Simulation summary

PBEsol on HSE06 geometries run on monoclinic zirconium(IV) oxide (space group P21/c, no. 14), Zn substituting for Zr, charge -1, spin 1/2, about C1 symmetry, nucleus: Zr with 7 O at 2.08 to 2.20 Å, 2.08 Å from the atom with the most spin (remark: this charge is never the stable one) finished: quadrupolar coupling constant of ⁹¹Zr = -35.1 MHz, ∫(ρ↑ − ρ↓) dV over the atom's Voronoi cell = -0.015 electrons
rev-vdW-DF2 run on cleavage of CH3CH(CH3)NC(CH2)NCH(CH3)CH3* into CH3CH(CH3)NC(CH2)NC(CH3)CH3* and H* on Al/Cu-terminated η2-CuAl(001) (setting with b shortest and a longest) (remark: this method missed its lab check) finished: intrinsic activation energy of the surface step, from the adsorbed reactant = 1.27 eV